Calculated properties

| crystal | symmetry | system | functional | result |
|---|---|---|---|---|
| CsLiTeCl$_6$(11$\bar{2}$0) slab | P312 | t$_{film}$ = 6.6 Å | HSE03 | calculated direct band gap 2.447 eV |
| TaNb$_3$P$_4$ | Cm | - | r2SCAN | enthalpy of formation -0.77 eV/atom |